The Mg primary knock-on atom (PKA) in magnesia (MgO) in Fm$\bar{3}$m, #225 (primary knock-on atom with 6 bonds to O, initial velocity along [-1 -0.88 -0.23], 42° from head-on with a bonded neighbor, aimed 0.6 Å wide of the Mg atom 2.9 Å ahead, 184-atom system at 0 K) was studied in r2SCAN molecular dynamics, where its maximum PKA displacement at a recoil energy of 35.7 eV equals 2.41 Å, its maximum PKA displacement at a recoil energy of 42.8 eV equals 2.55 Å, its maximum PKA displacement at a recoil energy of 51.4 eV equals 2.89 Å, its maximum PKA displacement at a recoil energy of 61.6 eV equals 3.13 Å, its maximum PKA displacement at a recoil energy of 67.5 eV equals 3.24 Å and its maximum PKA displacement at a recoil energy of 74 eV equals 3.38 Å.
Within r2SCAN molecular dynamics, the O primary knock-on atom (PKA) in hafnia (HfO$_2$) (monoclinic baddeleyite, a < b < c, β = 99°, bonded to 3 Hf, 192-atom supercell at 0 K, recoil along [0.56 1 0.7], 55° from pointing at a bonded neighbour, impact parameter 0.8 Å to the O atom 2.7 Å ahead) is found to have a maximum PKA displacement at a recoil energy of 11.9 eV of 1.71 Å, a maximum PKA displacement at a recoil energy of 14.3 eV of 1.98 Å, a maximum PKA displacement at a recoil energy of 17.2 eV of 2.51 Å, a maximum PKA displacement at a recoil energy of 20.6 eV of 3.10 Å, a maximum PKA displacement at a recoil energy of 24.8 eV of 3.43 Å and a maximum PKA displacement at a recoil energy of 29.7 eV of 3.70 Å.
A recoiling S atom in WS2 (2H polytype, bonded to 3 W, 168-atom cell at 0 K, at r2SCAN+rVV10's lattice, kicked about 3° off [11-20], 47° from pointing at a bonded neighbour, on a line that passes 0.2 Å from the S atom 3.2 Å ahead) was studied in r2SCAN molecular dynamics, where its maximum PKA displacement at a recoil energy of 6.91 eV equals 1.29 Å, its maximum PKA displacement at a recoil energy of 9.95 eV equals 2.07 Å, its maximum PKA displacement at a recoil energy of 11.9 eV equals 2.67 Å, its maximum PKA displacement at a recoil energy of 14.3 eV equals 2.92 Å, its maximum PKA displacement at a recoil energy of 17.2 eV equals 3.86 Å and its maximum PKA displacement at a recoil energy of 20.6 eV equals 3.91 Å.
A recoiling As atom in InGaAs2 (CuAu-ordered zinc blende structure, bonded to 2 Ga and 2 In, 144-atom cell at 0 K, kicked along [1 -0.47 -0.69], 56° from pointing at a bonded neighbour, on a line that passes 1.2 Å from the In atom 4.8 Å ahead) was studied in r2SCAN molecular dynamics, where its maximum PKA displacement at a recoil energy of 6.91 eV equals 2.56 Å, its maximum PKA displacement at a recoil energy of 8.29 eV equals 2.88 Å, its maximum PKA displacement at a recoil energy of 9.95 eV equals 3.40 Å, its maximum PKA displacement at a recoil energy of 11.9 eV equals 4.54 Å, its maximum PKA displacement at a recoil energy of 13.1 eV equals 5.89 Å and its maximum PKA displacement at a recoil energy of 14.3 eV equals 6.66 Å.